Computed values

compound	symmetry	system	functional	result
Cl8 Sn1 Sr3	I4/mmm, #139	-	hybrid DFT (HSE06)	calculated minimum direct band gap 5.07 eV; calculated band-gap energy (incl. SOC) 4.55 eV
Be1 Ru3 V2	P-3m1, #164	(02-21) surface plane	DFT (r2SCAN)	E_surf 3.29 J m-2